r2SCAN+U gives the (110) clinopyroxene NaGe$_2$VO$_6$ surface (top layer GeO, then O) an unoccupied surface-state position below the conduction band edge of 0.83 eV and a directionally averaged tensile surface stress of 1.4 N/m.
r2SCAN+rVV10 predicts that the (100) surface of CsAl(NH2)4 (P4/n) (ending in H over NH) has an unoccupied surface-state position below the conduction band edge of 0.42 eV and a directionally averaged tensile surface stress of 0.2 N/m.